LiYTe2 (space group C2/m) / HSE06 / E_form -1.51 eV atom⁻¹
Ba₂PbI₆ (space group P3̄) / vdW-DF-cx / E_form -1.45 eV atom⁻¹
Cs₂SnCl₄ (space group I4/mmm) / HSEsol / E_form -1.69 eV atom⁻¹
CoNbBr₆ (space group C2) / r²SCAN+U+rVV10 / E_form -0.88 eV atom⁻¹
CeFe₂Rh₁₃ (space group R3̄m) / r2SCAN / E_form -0.15 eV atom⁻¹
Ca₆PtHg₃ (space group Immm) / r2SCAN / E_form -0.60 eV atom⁻¹
double perovskite Sr₂CrOsO₆ (space group R3̄) / r2SCAN / E_form -2.43 eV atom⁻¹
nitrosyl iodide (space group C2/m) / r²SCAN+rVV10 / E_form 0.17 eV atom⁻¹